DFT results

When Im-3m Cs(110) on Fm-3m YB12(110) is calculated with r2SCAN+rVV10, the work of separation W_sep is 1.23 J/m2, the shortest nearest-neighbor distance across the interface is 3.04 Å and the V_CPD is -3.23 eV. When a tetragonal ZrO2(001)/tetragonal HfO2(001) junction, lattice match 2 is calculated with r2SCAN+rVV10, the work of separation W_sep is 3.39 J/m2, the shortest nearest-neighbor distance across the interface is 2.36 Å and the interface dipole barrier is -0.0992 eV. We ran r2SCAN on O12PbTa2TiY2 (#4) and found that its shear modulus is 72 GPa and its elastic modulus is 187 GPa. When Fm-3m Al(100) on Pm-3m BaSnO3(100), fit 2 is calculated with r2SCAN+rVV10, the shortest nearest-neighbor distance across the interface is 1.80 Å and the interface dipole barrier is 0.578 eV. We ran r2SCAN on C8Ti15 (#8) and found that its crystal density is 4.55 g/cm3, its energy above the convex hull of competing phases is 35 meV per atom, its cohesive energy per atom is 6.45 eV per atom and its N(EF) is 0.53 per eV per atom. When cubic TiN(100) on orthorhombic CaCl2(100) is calculated with r2SCAN+rVV10 with HSE06 band edges (remark: this method failed a lab check: a barrier's change between two metals on one substrate), the electron injection barrier is 0.974 eV and the hole injection barrier is 6.07 eV. When a fcc Cu(110)/tetragonal TiH2(112) junction is calculated with r2SCAN+rVV10, the work of separation W_sep is 2.34 J/m2, the shortest nearest-neighbor distance across the interface is 1.79 Å and the V_CPD is 1.19 eV. We ran r2SCAN+rVV10 on a cubic SrF2(110)/tetragonal BaTiO3(100) junction, lattice match 2 and found that its work of separation W_sep is 1.40 J/m2, its shortest nearest-neighbor distance across the interface is 1.98 Å and its interface dipole barrier is -1.14 eV. When rock-salt LiF(100) covered by monoclinic Al2O3(100) is calculated with r2SCAN+rVV10 with HSE06 band edges, the valence-band offset (film minus the substrate) is 2.68 eV and the conduction-band offset (film minus the substrate) is -2.54 eV. We ran r2SCAN on C6Ge3Ta5Ti2V2 (#187) and found that its crystal density is 10.32 g/cm3, its energy above the convex hull of competing phases is 26 meV per atom, its cohesive energy per atom is 7.10 eV per atom and its N(EF) is 0.42 per eV per atom. We ran r2SCAN+rVV10 on a fcc Au(111)/tetragonal CuAlS2(101) junction and found that its shortest nearest-neighbor distance across the interface is 2.43 Å and its interface dipole barrier is 0.191 eV. We ran r2SCAN+rVV10 with HSE06 band edges on rhombohedral Bi2GeTe4(0001) covered by trigonal SnS2(0001) and found that its valence-band offset (film minus the substrate) is -1.93 eV and its conduction-band offset (film minus the substrate) is 0.00999 eV. When Y3Si5 on AlP(001) is calculated with r2SCAN, the interfacial energy is 0.286 J/m2. When Ba3O5Ti (#161) is calculated with G0W0 with spin-orbit coupling, the calculated energy gap is 5.0 eV. We ran r2SCAN on ordered Na0.5Li0.5Si2N3 (#144) and found that its volume is 10 A^3/atom. We ran a learned potential, on a structure that it relaxed and DFT didn't on PrIr4Ga (P-6m2) (partner: Cu(111), face: (0 0 1)) and found that its Wad on Cu(111) (MLIP energies and geometry, not DFT-relaxed) is 3.93 J/m2. When a rock-salt LiF(100)/tetragonal Cu2ZnGeSe4(001) junction is calculated with r2SCAN+rVV10, the work of separation W_sep is 0.309 J/m2, the shortest nearest-neighbor distance across the interface is 2.45 Å and the interface dipole barrier is -0.676 eV. When Be5Zn7AsP7 (P-4m2) is calculated with r2SCAN, the heat of formation is -0.3 eV per atom. We ran r2SCAN+rVV10 with HSE06 band edges on cubic CaO(100) covered by cubic HfO2(110) and found that its valence-band offset (film minus the substrate) is 0.0384 eV and its conduction-band offset (film minus the substrate) is 0.159 eV. We ran r2SCAN+rVV10 with HSE06 band edges on hcp Os(10-10) on SiC(110) (F-43m) (remark: this method failed a lab check: a barrier's change between two metals on one substrate) and found that its electron injection barrier is 0.761 eV and its hole injection barrier is 1.46 eV. When Pm-3m KTaO3(110) on R3m BaTiO3(11-20) is calculated with r2SCAN+rVV10, the work of separation W_sep is 2.89 J/m2, the shortest nearest-neighbor distance across the interface is 2.03 Å and the interface dipole barrier is 0.571 eV. We ran r2SCAN on a-Ta0.7Si0.3O2.35 on top of GaN (remark: a learned potential made the glass) and found that its mass density of the insulator is 5.44 g/cm3 and its ion-clamped dielectric constant of the insulator is 3.29. When MgPPd(331) surface (#216) is calculated with r2SCAN, the surface energy is 0.8 J/m2. When Tl2ZnSnO6 (Pna21) (no spin) is calculated with r2SCAN, the crystal density is 8.59 g/cm3 and the cohesive energy per atom is 3.77 eV per atom. When F6Li2LuNa (#146) is calculated with r2SCAN, the bulk modulus B is 53 GPa. When GaAs1−xSbx (x = 0.5625)/InxAl1−xAs (x = 0.3125) on a (001) In0.3125Ga0.6875As substrate is calculated with HSE06 + SOC, the conduction-band offset (second layer minus the first layer) is 0.215 eV, the valence-band offset (first layer minus the second layer) is 0.922 eV, the calculated band gap of the first layer is 0.752 eV and the calculated band gap of the second layer is 1.89 eV. When InAs1−xSbx (x = 0.0625)/InxAl1−xAs (x = 0.5) on a (001) InAs substrate is calculated with HSE06 + SOC, the conduction-band offset (second layer minus the first layer) is 0.617 eV, the valence-band offset (first layer minus the second layer) is 0.198 eV, the calculated band gap of the first layer is 0.212 eV and the calculated band gap of the second layer is 1.03 eV. When BaAcFe2O5 (P4/mmm) is calculated with r2SCAN, the crystal density is 7.37 g/cm3, the energy above the convex hull of competing phases is 38 meV per atom and the cohesive energy per atom is 5.75 eV per atom. We ran r2SCAN+rVV10 on a rhombohedral CdCl2(0001)/hexagonal ZnO(0001)A junction and found that its work of separation W_sep is 0.751 J/m2, its shortest nearest-neighbor distance across the interface is 2.08 Å and its interface dipole barrier is -0.425 eV. When Zr3ReOsSi2 (I41md) is calculated with r2SCAN, the heat of formation is -0.5 eV per atom. When the Ce(001)–ZrO2-terminated BaZrO3(001) interface is calculated with r2SCAN+rVV10 (remark: this method failed a lab check: a work of adhesion's change between two substrates), the work of separation W_sep is 1.53 J/m2, the work of adhesion (capped at twice the metal surface energy) is 1.53 J/m2 and the angle of contact is 87.2 °. When ordered In0.25Ga0.25Al0.5N (#31) is calculated with HSE06, the calculated minimum vertical gap between the valence and conduction bands is 3.37 eV.